Q: What does r²SCAN give for Sr<sub>3</sub>Au<sub>11</sub> (Immm)?
A: The reflectance at a wavelength of 450 nm is 46 %, the reflectance at a wavelength of 550 nm is 52 %, the reflectance at a wavelength of 633 nm is 69 % and the reflectance at a wavelength of 650 nm is 70 %.

Q: What does r²SCAN give for rock-salt InSe (Fm-3m)?
A: The reflectance at a wavelength of 450 nm is 38 %, the reflectance at a wavelength of 550 nm is 19 %, the reflectance at a wavelength of 633 nm is 2 % and the reflectance at a wavelength of 650 nm is 19 %.

Task: estimate the r²SCAN result for La<sub>8</sub>IrGa<sub>2</sub> (C2/m).
Answer: reflectance at a wavelength of 450 nm 60 %, reflectance at a wavelength of 550 nm 63 %, reflectance at a wavelength of 633 nm 63 % and reflectance at a wavelength of 650 nm 63 %

Q: What does r²SCAN give for YPdTl (P-62m)?
A: The reflectance at a wavelength of 450 nm is 48 %, the reflectance at a wavelength of 550 nm is 53 %, the reflectance at a wavelength of 633 nm is 50 % and the reflectance at a wavelength of 650 nm is 49 %.

Q: What does r2SCAN+rVV10 give for BaAgBi3 (Pmn21)?
A: The reflectance at a wavelength of 450 nm is 49 %, the reflectance at a wavelength of 550 nm is 52 %, the reflectance at a wavelength of 633 nm is 55 % and the reflectance at a wavelength of 650 nm is 55 %.

Q: What does r²SCAN give for ZrTi<sub>2</sub>GaC (P4/mmm)?
A: The reflectance at a wavelength of 450 nm is 56 %, the reflectance at a wavelength of 550 nm is 52 %, the reflectance at a wavelength of 633 nm is 47 % and the reflectance at a wavelength of 650 nm is 46 %.

Q: What does r²SCAN give for MgRh<sub>3</sub>Zn<sub>2</sub> (P4/mmm)?
A: The reflectance at a wavelength of 450 nm is 51 %, the reflectance at a wavelength of 550 nm is 46 %, the reflectance at a wavelength of 633 nm is 47 % and the reflectance at a wavelength of 650 nm is 49 %.

Task: estimate the r²SCAN result for YAgIn3 (I4mm).
Answer: reflectance at a wavelength of 450 nm 64 %, reflectance at a wavelength of 550 nm 63 %, reflectance at a wavelength of 633 nm 62 % and reflectance at a wavelength of 650 nm 63 %